Computed values

1. reaction Ti(N(CH3)2)2Cl2* → Ti(N(CH3)2)Cl2* + N(CH3)2* on Al-terminated γ-TiAl(110) precovered with 3.7 CH3CH(CH2)CH3 per nm², 1.37 nm² surface supercell: harmonic transition-state theory on RPBE//rev-vdW-DF2 (remark: the surface itself rearranges; the layer rearranges into a higher form than its reference, and a lower one may exist; may include a further rebuilding of the surface; may be too fast, as any rise to the separated fragments isn't counted; the reactant is unbound in this method, so this means little) log10(k1/s⁻¹), forward step, T = 200 °C -42.8, log10(k1/s⁻¹), forward step, T = 300 °C -33.9, log10(k1/s⁻¹), forward step, T = 400 °C -27.6
2. amorphous ternary oxide containing indium and gallium in a mole ratio of 2 to 1, O atom (neighbours Ga at 1.86 Å (which has 4 O), In at 2.25 Å (5 O), In at 2.35 Å (6 O), In at 2.41 Å (6 O); 2.4 Å from the defect) at an O vacancy (charge 0; the missing O was bonded to 1 In and 2 Ga; nearest metals Ga at 1.7 Å, Ga at 2.0 Å, In at 2.4 Å, In at 2.9 Å and Ga at 3.7 Å), broadening width 1 eV, energies corrected to reproduce the experimental peak in ZnO: r²SCAN with half a core hole (remark: not checked against measurements; a learned potential made the glass; it may ionize in a larger cell) O K-edge XANES peak height (absolute cross section, peak 1 of 3) 1.52 Mb, O K-edge XAS intensity at the top of peak 2 of 3 (as a cross section) 0.85 Mb, O K-edge XAS peak height (absolute cross section, 3rd of 3 peaks) 0.50 Mb
3. GaN, Mn_Ga–As_N, charge -1, spin 5/2, about C3v symmetry, nucleus: Ga with 4 N at 1.90 to 1.99 Å, 2.84 Å from the atom with the most spin, mean of 3 alike: HSE06 hybrid DFT CQ(⁶⁹Ga) 9.64 MHz, EFG asymmetry parameter η 0.50, spin density integrated over the atom's Voronoi cell 0.007 electrons, PAW-sphere p spin population of the atom -0.002 electrons, d contribution to the site's PAW-sphere spin magnetisation 0.004 electrons
4. formation of SiH2ClSiHCl2 from SiH2Cl2 and SiHCl via gas-phase insertion: ωB97M-V//ωB97X-D3(BJ) (remark: this method missed its lab check on activation energies) ΔH‡ (298 K, singlet path, vs. separated reactants) 1.0 kJ mol⁻¹